Computed values

Ba4SrZn5 [P4/mmm], (110) surface, 5.6 Å film | HSE12s | calculated band gap: 0.0 eV